Calculated properties

At the r2SCAN level, a Ga atom (bonded to 5 O; 2.92 Å from the defect) at an O vacancy holding one H (charge +1; as H on metal; the missing O was bonded to 2 Ga; nearest metals Ga at 1.8 Å, Ga at 2.4 Å, Zn at 2.7 Å, Ga at 2.9 Å and Zn at 3.0 Å) in amorphous 1:4:1 indium-gallium-zinc oxide (remark: such values missed their lab check; a learned potential made the glass) shows a quadrupole coupling C_Q of ⁷¹Ga of -28.7 MHz and a field-gradient asymmetry η of 0.84.

At the rev-vdW-DF2 level, the SiI<sub>2</sub>OC(CH<sub>3</sub>)(CHC(CH<sub>3</sub>)(O))* → acac* + SiI<sub>2</sub>* step on NiSi(010) (Ni/Si termination, axes b < a < c) (acac: acetylacetonate) (remark: not checked against measurements) shows a reaction energy (each species adsorbed separately) of -0.79 eV.

At the HSE06 on r2SCAN geometries level, an O atom (bonded to 3 In and 1 Zn; 3.50 Å from the defect) at an O vacancy holding one H (charge +1; as H on metal; the missing O was bonded to 3 In and 1 Zn; nearest metals Zn at 1.8 Å, In at 2.2 Å, In at 2.3 Å, In at 2.8 Å and In at 2.9 Å) in amorphous indium zinc oxide with an atomic In:Zn ratio of 1:1 (remark: such values missed their lab check; a learned potential made the glass) shows a quadrupole coupling C_Q of ¹⁷O of 3.42 MHz.

According to r2SCAN+rVV10, the reaction AlMe2(OiPr) → AlMe(OiPr)* + Me* (dissociative adsorption) on adsorbate-free Cu(111) (cell cross-section 0.88 nm² parallel to the surface) has a Bader charge of the reacting Cu atom at the transition state of 0.00 e, a Bader charge of the reacting Al atom at the transition state of 2.19 e and a Bader charge of the reacting C atom at the transition state of -0.39 e.

According to r2SCAN+rVV10, polar orthorhombic (Pca21) Hf0.5Zr0.5O2 with N on 1.56% of the anion sites and F on 1.56% of the anion sites (stress-free, one quasi-random Hf16Zr16O62NF cell, uniform polarization reversal with oxygen crossing the cation planes, through Pbcm) (remark: this method missed its lab check; real films switch at far lower fields) has an intrinsic coercive field from the path's steepest slope (forward) of 16.2 MV/cm and an intrinsic coercive field from the path's steepest slope (backward) of 16.3 MV/cm.

At the rev-vdW-DF2 level, the reaction Co(Me-amd)* + H* → Co* + HMe-amd* on Co/Si-terminated CoSi2(110) (HMe-amd: N,N'-dimethylacetamidine, Me-amd: N,N'-dimethylacetamidinate) (remark: this method missed its lab check) shows an activation barrier from the separately adsorbed reactants of 1.04 eV.

According to PBEsol + Kubo-Greenwood, the amorphous phase of Ta<sub>60</sub>N<sub>15</sub>O<sub>25</sub> (quenched from the liquid, stationary atoms) (remark: the same calculation in r2SCAN missed its lab check on glasses; the true value may be far higher, owing to localization; a learned potential made the glass) has a residual resistivity of 285 μΩ cm.

At the HSE06 level, the tungsten-silicon pair (W<sub>Hf</sub>–Si<sub>Hf</sub>) in baddeleyite-type HfO<sub>2</sub> (minimum-energy configuration at every charge state) (remark: the supercell may bias an open shell's anisotropy; not checked against measurements) shows a change in formation energy at a hydrostatic volume change of -1.5% (charge +1, Fermi level at the valence band top) of -109 meV, a change in formation energy at a hydrostatic volume change of +1.5% (charge +1, Fermi level at the valence band top) of 95 meV, a change in formation energy at -2% biaxial strain in the (001) plane (charge +1, Fermi level at the valence band top) of -472 meV, a change in formation energy at +2% biaxial strain in the (001) plane (charge +1, Fermi level at the valence band top) of 174 meV, a change in formation energy at -1% strain under uniaxial stress along [100] (charge +1, Fermi level at the valence band top) of -26 meV and a change in formation energy at +1% strain under uniaxial stress along [100] (charge +1, Fermi level at the valence band top) of 18 meV.

At the r2SCAN level, the hydrogen-hydrogen pair (H<sub>i</sub>–H<sub>i</sub>) in zinc blende ZnS (F-43m) (charge 0, D2d symmetry, atom: one of the defect's two H, with 1 H as neighbours) shows an on-site force constant (stiffest axis, with all other atoms held) of 34.4 eV/Å², an on-site force constant (middle axis, with all other atoms held) of 1.83 eV/Å², an on-site force constant (softest axis, with all other atoms held) of 0.55 eV/Å² and a harmonic zero-point energy with H less that with D of 60 meV.

At the ωB97X-D3(BJ) level, the gas-phase ligand exchange Mo((CH3)3CN)2Cl2 + AlH3 → MoH((CH3)3CN)2Cl + AlH2Cl shows a Mo-Cl distance (reacting bond in the first reactant) of 2.29 Å, a Mo-Cl Mayer bond order (reacting bond in the first reactant) of 0.93, a Hirshfeld charge on the Mo in the first reactant of 0.70 e, a Al-H distance (reacting bond in the second reactant) of 1.59 Å, a Al-H Mayer bond order (reacting bond in the second reactant) of 0.95 and a Hirshfeld charge on the Al in the second reactant of 0.49 e.

At the r2SCAN+rVV10 level, a neutral S atom on Si's site in clean Si(001)-2×1, strained by +1.5% in its plane (2.44 nm² cell) (remark: includes a rearrangement of the surface; the reference's carrier lies at the surface, so it depends on that one's depth) shows a mean length of the S atom's bonds to the host (in the second atomic layer) of 2.42 Å and a mean length of the S atom's bonds to the host (in the fourth atomic layer (under a dimer row)) of 2.23 Å.

According to RPBE//rev-vdW-DF2, NH<sub>3</sub> adsorbed on CH<sub>3</sub>-precovered Ru(0001) with 6.9 CH<sub>3</sub> per nm² (1.02 nm² of surface per periodic cell) (remark: the same calculation in rev-vdW-DF2 missed its lab check on clean surfaces) has an adsorption energy (negative if bound) of -0.14 eV and a change in adsorption energy from the clean surface (positive if weaker) of 0.50 eV.